Computed values

## Ir(hfac)(CO)₂* → Ir(CO)₂* + hfac* on the Ir(100) surface, hfac: hexafluoroacetylacetonate
rev-vdW-DF2 results
remark: the barrier may be too low, as DFT didn't follow the whole path; it probably has a faster way to split
Ir–C distance in the transition state, breaking bond: 3.18 Å
magnitude of the imaginary vibrational wavenumber at the saddle point, slab kept rigid: 25 1/cm
net QTAIM charge on the adsorbate in the transition state: -1.05 e
ΔE_ZPE‡ for the forward reaction: -0.02 eV